1. Ga<sub>6</sub>Te<sub>2</sub>Se<sub>3</sub>S (Cm), 2D form, thickness 1 layer: r2SCAN+D3(BJ) electron effective mass 0.33 m_0
2. Bi<sub>3</sub>Sb<sub>3</sub>S<sub>4</sub>Te<sub>5</sub> (P1): BEEF-vdW electron effective mass 0.20 m_0
3. Ba<sub>2</sub>SrS<sub>3</sub> (P-3m1): DFT-PBEsol electron effective mass 0.42 m_0
4. LiTlCl<sub>4</sub> (C2/m), 2D form, number of layers: 2: HISS electron effective mass 0.54 m_0
5. LuScCF2 (C2/m): DFT-PBEsol electron effective mass 0.55 m_0
6. La<sub>3</sub>ScAl<sub>4</sub>O<sub>12</sub> (Im-3m): DFT-PBEsol electron effective mass 0.81 m_0
7. PtAsN (P213): DFT-r2SCAN electron effective mass 0.34 m_0
8. InGa<sub>2</sub>AlS<sub>6</sub> (C2/c): DFT-PBEsol electron effective mass 0.17 m_0
9. PdP<sub>2</sub>S<sub>6</sub> (C2): rev-vdW-DF2 electron effective mass 0.66 m_0
10. Rb<sub>2</sub>TeCl<sub>4</sub>I<sub>2</sub> (I4/m): DFT-r2SCAN electron effective mass 0.66 m_0
11. Cs<sub>2</sub>K<sub>2</sub>CdAsP (R3m): mBEEF electron effective mass 0.33 m_0
12. Sn2GeCl8 (P21/c): DFT-r2SCAN (remark: doubtful) electron effective mass 2.32 m_0
13. Ge<sub>2</sub>Bi<sub>2</sub>S<sub>5</sub> (P-3m1): DFT-HSE06 electron effective mass 0.23 m_0
14. Bi<sub>2</sub>Sb<sub>4</sub>S<sub>4</sub>Te<sub>5</sub> (Cm), 2D form, number of layers: 2: rVV10 electron effective mass 0.12 m_0
15. Cs<sub>2</sub>MgI<sub>4</sub> (I4/mmm): DFT-PBEsol electron effective mass 0.43 m_0
16. KNa<sub>3</sub>Cu<sub>4</sub>S<sub>4</sub> (C2/m): DFT-r2SCAN electron effective mass 0.17 m_0
17. SiSe<sub>2</sub> (P-4m2), 2D form, number of layers: 3: rSCAN electron effective mass 0.24 m_0
18. SbAt<sub>3</sub> (R-3), 2D form, number of layers: 3: HSE06+D3(BJ) electron effective mass 0.23 m_0
19. BaSrAgSbO6 (I-4): DFT-r2SCAN (remark: doubtful) electron effective mass 1.90 m_0
20. In<sub>3</sub>Al<sub>3</sub>Se<sub>2</sub>Te<sub>4</sub> (Cm): r2SCAN+D3(BJ) (remark: doubtful) electron effective mass 0.43 m_0
21. BaSrZn<sub>2</sub>O<sub>4</sub> (Amm2): WC electron effective mass 0.31 m_0
22. HfSiGe<sub>5</sub>C<sub>7</sub> (Cm): DFT-r2SCAN electron effective mass 0.40 m_0
23. Hf2S3Se (Pm), sheet, 2 layers: r2SCAN+D3(BJ) electron effective mass 0.44 m_0
24. BeOsSi (I4mm): DFT-r2SCAN electron effective mass 0.52 m_0
25. Ga<sub>3</sub>BP<sub>4</sub> (Pmm2): r2SCAN+D3(BJ) electron effective mass 0.39 m_0
26. ScGeBiTe4 (R3m): SCAN electron effective mass 0.29 m_0
27. La4Ti2N4TeS3 (Amm2): DFT-r2SCAN (remark: doubtful) electron effective mass 0.33 m_0
28. GaB<sub>3</sub>N<sub>3</sub>P (P3m1): DFT-HSE06 electron effective mass 0.46 m_0
29. Pb<sub>2</sub>CdO<sub>2</sub>I<sub>2</sub> (C2/m): OFR2 (remark: doubtful) electron effective mass 0.45 m_0
30. Al2Ga4Te3S3 (Cm): rev-vdW-DF2 electron effective mass 0.27 m_0
31. Ba<sub>2</sub>MgAs<sub>2</sub> (Cmc2<sub>1</sub>): r2SCAN+SOC electron effective mass 0.43 m_0
32. La<sub>4</sub>Y<sub>3</sub>ScO<sub>12</sub> (P-1): DFT-PBEsol electron effective mass 1.81 m_0